Crystal, Space group, Case, Functional, Remark, Result
MoGeSi, "I4mm, tetragonal", -, PBE, -, mean density of states in a window of roughly ±0.2 eV centred on E_F 0.139 states/eV per atom; VRH shear modulus G 149.5 GPa; E_VRH 351.7 GPa; elastic tensor component C11 337.6 GPa; elastic tensor component C12 112.7 GPa; elastic tensor component C13 86.12 GPa
hafnium germanide (HfGe2), -, "(001) slab, ≈9 Å thick, Hf → Nb substitution at the outermost Hf sites", PBE, -, mean density of states in a window of roughly ±0.2 eV centred on E_F 0.374 states/eV per atom
ZnAl2, P-3m1, "(10-10) surface, 12.1 Å film", PBEsol, -, ⟨d_NN⟩ 2.703 angstrom; distance between the top and bottom atomic planes of the slab 11.47 angstrom; shortest nearest-neighbor distance 2.662 angstrom
NaLiAl2O4, C2/m, "Ba substituting for Na, 1 in 4", PBE+D3(BJ), doubtful, total magnetic moment per cell 0.278 μB; largest local magnetic moment (spin contribution) 0.037 μB